Computed values

Compound  Symmetry  System  Functional  V/N [Å^3/atom]
Sn<sub>2</sub>O<sub>3</sub>  C2/m, no. 12  biaxially strained by -2% in the (001) plane  rVV10  15.6
AlScBi<sub>2</sub>O<sub>6</sub>  R3, no. 146  biaxially strained by -0.75% in the (0001) plane  PET-OMAD-S (machine-learned potential)  12.1